r2SCAN on HSE06 geometries gives a lattice vacancy next to substitutional Sb in diamond cubic silicon (charge -2, spin 1/2, about D3d symmetry, nucleus: Si with 4 Si at 2.36 to 2.39 Å, 2.39 Å from the atom with the most spin, mean of 6 alike) (remark: probably depends on the cell's size; sensitive to the k-mesh; rough, as it's sensitive to the k-mesh; the isotropic part lacks core polarization) an isotropic HFCC of ²⁹Si of -11.0 MHz and a ²⁹Si dipolar hyperfine coupling T (A∥ = a_iso + 2T) of -2.41 MHz.

DD-PBE0 on HSE06 geometries gives a missing Si atom next to C on the Si site in zinc-blende Si0.5Ge0.5 (an ordered alloy, charge -1, spin 1/2, about Cs symmetry, nucleus: Si with 4 Ge at 2.39 to 2.45 Å, 2.42 Å from the atom with the most spin, mean of 2 alike) (remark: the ground state is unsure; may be spin-contaminated; the isotropic part lacks core polarization) an isotropic HFCC of ²⁹Si of -11.1 MHz and a ²⁹Si dipolar hyperfine coupling T (A∥ = a_iso + 2T) of -2.50 MHz.

DD-PBE0 on HSE06 geometries predicts that interstitial F in α-quartz SiO2 (space group P3221) (charge 0, spin 1/2, about C1 symmetry, nucleus: Si with 4 O at 1.60 to 1.68 Å, 1.68 Å from the atom with the most spin) (remark: the isotropic part lacks core polarization) has an isotropic HFCC of ²⁹Si of 33.2 MHz and a ²⁹Si dipolar hyperfine coupling T (A∥ = a_iso + 2T) of -0.52 MHz.

DD-PBE0 on HSE06 geometries gives a missing Si atom next to O on the C site in 3C-silicon carbide (space group F-43m, no. 216) (3C polytype, charge 0, spin 1, about C3v symmetry, nucleus: Si with 4 C at 1.83 to 1.91 Å, 1.83 Å from the atom with the most spin, mean of 6 alike) (remark: the isotropic part lacks core polarization) an isotropic HFCC of ²⁹Si of 9.93 MHz and a ²⁹Si dipolar hyperfine coupling T (A∥ = a_iso + 2T) of -0.51 MHz.